DFT results

## Zr2BiAsSe2 (Cm)
OFR2 results
mean density of states in a window of roughly ±0.4 eV centred on E_F: 0.215 states/eV per atom

## Se₅V₂ (P2₁/m)
vdW-DF-cx results
mean density of states in a window of roughly ±0.4 eV centred on E_F: 0.496 states/eV per atom
electron spin polarization in an energy window around E_F: 50.65 %
largest single-site spin moment (m_max): 1.213 Bohr magnetons

## ordered Sc₂Hf₀.₅Ti₀.₅In₃ (I4/mmm), +1.5% biaxial strain in the (001) plane
r2SCAN results
remark: doubtful: two programs disagree under PBEsol
mean density of states in a window of roughly ±0.4 eV centred on E_F: 0.589 states/eV per atom

## FeIr₆Nb (P6̄m2)
LDA results
remark: not the ground state
mean density of states in a window of roughly ±0.4 eV centred on E_F: 0.803 states/eV per atom
electron spin polarization in an energy window around E_F: 24.08 %
largest single-site spin moment (m_max): 2.541 Bohr magnetons

## NZnZr₂ (C2/m)
BEEF-vdW results
mean density of states in a window of roughly ±0.4 eV centred on E_F: 0.503 states/eV per atom

## AlN₂Ti₃ (P6₃/mmc)
LDA results
mean density of states in a window of roughly ±0.4 eV centred on E_F: 0.464 states/eV per atom

## Ag₂InO₄ (I4₁/a)
PBEsol results
mean density of states in a window of roughly ±0.4 eV centred on E_F: 0.468 states/eV per atom

## ZrWSn2Se6S2 (C2/m)
AM05 results
mean density of states in a window of roughly ±0.4 eV centred on E_F: 0.467 states/eV per atom

## MoS₄Te (P2/m)
r²SCAN+rVV10 results
mean density of states in a window of roughly ±0.4 eV centred on E_F: 0.198 states/eV per atom
electron spin polarization in an energy window around E_F: 95.84 %
Γ-point frequency of the computational cell's topmost phonon branch: 317.3 cm^-1
largest single-site spin moment (m_max): 1.758 Bohr magnetons

## Ba3InN (Pm-3m)
LDA results
mean density of states in a window of roughly ±0.4 eV centred on E_F: 1.229 states/eV per atom
Γ-point frequency of the computational cell's topmost phonon branch: 318.7 cm^-1

## MgCu (P4/mmm)
r2SCAN results
mean density of states in a window of roughly ±0.4 eV centred on E_F: 0.282 states/eV per atom
direction-averaged Drude plasma frequency: 8.661 eV
intraband plasma energy for polarisation parallel to the basal plane: 8.651 eV
c-axis Drude plasma frequency: 8.680 eV
⟨ρλ⟩ (orientational average): 8.338 10⁻¹⁶ Ω m²
bulk resistivity × MFP, basal plane: 8.343 10⁻¹⁶ Ω m²

## MgO₃Pd₂ (Immm)
optPBE-vdW results
mean density of states in a window of roughly ±0.4 eV centred on E_F: 0.479 states/eV per atom

## Al₂HgSrZn (Cmcm)
BLYP results
mean density of states in a window of roughly ±0.4 eV centred on E_F: 0.389 states/eV per atom
Γ-point frequency of the computational cell's topmost phonon branch: 245.2 cm^-1

## MoNb₃ (P4/mmm)
HSE06 results
mean density of states in a window of roughly ±0.4 eV centred on E_F: 0.988 states/eV per atom

## GdMnFeSi2 (I-4m2)
PBEsol+SOC results
mean density of states in a window of roughly ±0.4 eV centred on E_F: 0.710 states/eV per atom
largest single-site spin moment (m_max): 6.747 Bohr magnetons
largest orbital moment magnitude on any atom: 0.037 Bohr magnetons

## AgCdPt₃ (P2/m)
r2SCAN results
mean density of states in a window of roughly ±0.4 eV centred on E_F: 0.531 states/eV per atom
VRH shear modulus G: 55.44 GPa
Young's modulus (Voigt–Reuss–Hill average): 151.7 GPa
Γ-point frequency of the computational cell's topmost phonon branch: 200.1 cm^-1
energy relative to the composition-weighted average of Pt₃Ag₂ and Pt₃Cd₂ in their R3̄m forms: -38.49 meV per atom
ν (Hill average): 0.368

## Pd₃V (R3̄m)
PBEsol results
mean density of states in a window of roughly ±0.4 eV centred on E_F: 1.004 states/eV per atom
electron spin polarization in an energy window around E_F: 75.69 %
largest single-site spin moment (m_max): 1.313 Bohr magnetons

## Al₂Mn (P4/mmm)
HSE06 results
mean density of states in a window of roughly ±0.4 eV centred on E_F: 0.345 states/eV per atom
electron spin polarization in an energy window around E_F: -17.25 %
largest single-site spin moment (m_max): 3.587 Bohr magnetons

## NbSnSe2 (P-6m2)
LAK results
mean density of states in a window of roughly ±0.4 eV centred on E_F: 0.410 states/eV per atom

## As₂Cd₂Ge₂P₂PbSn (P1)
PBEsol results
mean density of states in a window of roughly ±0.4 eV centred on E_F: 0.149 states/eV per atom
VRH shear modulus G: 22.95 GPa
Young's modulus (Voigt–Reuss–Hill average): 60.41 GPa
Γ-point frequency of the computational cell's topmost phonon branch: 316.7 cm^-1
energy relative to the composition-weighted average of CdSnGePAs and CdPbGePAs in their P1 forms: 1.889 meV per atom
ν (Hill average): 0.316

## MoV (P4/mmm), 3 + 3 superlattice
r2SCAN results
mean density of states in a window of roughly ±0.4 eV centred on E_F: 0.859 states/eV per atom
direction-averaged Drude plasma frequency: 6.572 eV
intraband plasma energy for polarisation parallel to the basal plane: 7.108 eV
c-axis Drude plasma frequency: 5.339 eV
⟨ρλ⟩ (orientational average): 6.962 10⁻¹⁶ Ω m²
bulk resistivity × MFP, basal plane: 5.904 10⁻¹⁶ Ω m²

## Cr₅Cu (P2/m)
r2SCAN results
mean density of states in a window of roughly ±0.4 eV centred on E_F: 0.899 states/eV per atom

## Mn3NiAs (P-4m2), on the lattice of Mn3PtAs
r2SCAN results
mean density of states in a window of roughly ±0.4 eV centred on E_F: 0.487 states/eV per atom
Γ-point frequency of the computational cell's topmost phonon branch: 272.6 cm^-1
largest single-site spin moment (m_max): 4.123 Bohr magnetons

## ordered Sc₃Si₀.₅Ge₀.₅C (Fm3̄m)
TPSS results
mean density of states in a window of roughly ±0.4 eV centred on E_F: 0.443 states/eV per atom
energy relative to the composition-weighted average of Sc₃SiC and Sc₃GeC in their Pm3̄m forms: 0.087 meV per atom